Computed values

* Cd2Zn3S2Se3 (Imm2, orthorhombic): Stillinger-Weber (force field) frequency of the lowest Γ-point optical mode (negative values denote imaginary frequencies) 50.59 1/cm
* Cu2CdSnSe3Te (Cm, monoclinic): DFT-PBEsol frequency of the lowest Γ-point optical mode (negative values denote imaginary frequencies) 44.33 1/cm
* Cd2SiGePAs3 (P1, triclinic), lattice parameters set to Zn2SiGePAs3 values: DFT (r2SCAN) frequency of the lowest Γ-point optical mode (negative values denote imaginary frequencies) 32.19 1/cm
* GaSbSe4 (P-42c, tetragonal), lattice parameters set to GaPSe4 values: r2SCAN+D3(BJ) frequency of the lowest Γ-point optical mode (negative values denote imaginary frequencies) 44.95 1/cm
* LaTaO4 (C2/c, monoclinic): DFT (r2SCAN) frequency of the lowest Γ-point optical mode (negative values denote imaginary frequencies) 99.23 1/cm, average lattice thermal conductivity at 300 K 3.818 W/m-K, κl,avg (300 K, no isotope scattering) 3.820 W/m-K
* KLiO (Cmce, orthorhombic): r2SCAN+D3(BJ) frequency of the lowest Γ-point optical mode (negative values denote imaginary frequencies) 40.88 1/cm, orientationally averaged electronic relative permittivity εr,∞ 2.844, zero-frequency electronic refractive index (directional average) 1.687
* PdAuZn (I4mm, tetragonal): HSE12s (remark: doubtful: it relaxed to a cell whose proportions differ from the given one's by over 8%) frequency of the lowest Γ-point optical mode (negative values denote imaginary frequencies) 101.1 1/cm
* SnCdS2 (P3m1, trigonal), lattice parameters set to SnHgS2 values: DFT (LDA) (remark: doubtful: it relaxed to a cell whose proportions differ from the given one's by over 8%) frequency of the lowest Γ-point optical mode (negative values denote imaginary frequencies) 25.98 1/cm
* CdZn3O4 (P-4m2, tetragonal): PET-OMat-S+D3(BJ) (machine-learned potential) frequency of the lowest Γ-point optical mode (negative values denote imaginary frequencies) 61.93 1/cm, average lattice thermal conductivity at 300 K 14.90 W/m-K, lattice thermal conductivity perpendicular to the c axis at 300 K 18.22 W/m-K, c-axis κ_lat at 300 K 8.275 W/m-K, κl,avg (300 K, no isotope scattering) 15.93 W/m-K
* YSc5WO12 (P1), +1% biaxial strain in the (001) plane: DFT (r2SCAN) frequency of the lowest Γ-point optical mode (negative values denote imaginary frequencies) 119.5 1/cm, orientationally averaged electronic relative permittivity εr,∞ 4.697, zero-frequency electronic refractive index (directional average) 2.167
* ZrSe2 (R3m), on the lattice of MoSe2: vdW-DF2 frequency of the lowest Γ-point optical mode (negative values denote imaginary frequencies) 78.94 1/cm
* Cs2FCl (R-3m): DFT (r2SCAN) frequency of the lowest Γ-point optical mode (negative values denote imaginary frequencies) 49.85 1/cm
* YOF (P21/c): DFT-PBEsol frequency of the lowest Γ-point optical mode (negative values denote imaginary frequencies) 62.64 1/cm, orientationally averaged electronic relative permittivity εr,∞ 3.295, zero-frequency electronic refractive index (directional average) 1.815 [experiment: YOF (orthorhombic): refractive index = 1.76 (at 589 nm)]
* SrMn2P2 (P-3m1, trigonal): hybrid DFT (HSE06) (remark: doubtful: it relaxed to a cell whose proportions differ from the given one's by over 8%) frequency of the lowest Γ-point optical mode (negative values denote imaginary frequencies) 114.5 1/cm
* Bi4As2Se3 (P-3m1, trigonal): SevenNet-l3i5+D3(BJ) (machine-learned potential) frequency of the lowest Γ-point optical mode (negative values denote imaginary frequencies) 29.31 1/cm
* MgCu2GeSe3Te (Cm), on the lattice of MgCu2SiSe3Te: DFT-PBEsol frequency of the lowest Γ-point optical mode (negative values denote imaginary frequencies) 40.77 1/cm
* CdHg3ZnS5 (R3m), at 0.5 GPa: DFT-PBEsol frequency of the lowest Γ-point optical mode (negative values denote imaginary frequencies) 20.00 1/cm
* TiPt6Pd (P4/mmm, tetragonal), under biaxial strain of -2% in the (001) plane: DFT (r2SCAN) frequency of the lowest Γ-point optical mode (negative values denote imaginary frequencies) 83.18 1/cm
* Na3ZnF6 (C2/m, monoclinic): PET-MAD-S 1.6 (machine-learned potential) frequency of the lowest Γ-point optical mode (negative values denote imaginary frequencies) 72.44 1/cm
* ferroelectric NaNO2, at p = 5 GPa: DFT-PBEsol frequency of the lowest Γ-point optical mode (negative values denote imaginary frequencies) 168.0 1/cm
* Ba2SrMgZn2Se6 (C2/m, monoclinic): DFT-PBEsol frequency of the lowest Γ-point optical mode (negative values denote imaginary frequencies) 49.63 1/cm, orientationally averaged electronic relative permittivity εr,∞ 6.176, zero-frequency electronic refractive index (directional average) 2.485
* CdHg3Zn4Te8 (P3m1, trigonal): PET-OMat-S+D3(BJ) (machine-learned potential) frequency of the lowest Γ-point optical mode (negative values denote imaginary frequencies) 13.33 1/cm
* ZnInSn (P4/nmm): DFT (r2SCAN) frequency of the lowest Γ-point optical mode (negative values denote imaginary frequencies) 14.18 1/cm
* Sc2TiN3 (Immm, orthorhombic): DFT-PBEsol frequency of the lowest Γ-point optical mode (negative values denote imaginary frequencies) 231.7 1/cm